Task: estimate the DD-RSH-CAM result for Ce on Si's site in ZrSiO4 in I41/amd.
Answer: nearest-neighbour Ce–O distance, charge state +2 1.98 Å, cerium displacement from the lattice site in the +2 charge state 0.58 Å, nearest-neighbour Ce–O distance, charge state +1 1.99 Å, cerium displacement from the lattice site in the +1 charge state 0.52 Å, nearest-neighbour Ce–O distance, charge state 0 1.98 Å and cerium displacement from the lattice site in the 0 charge state 0.54 Å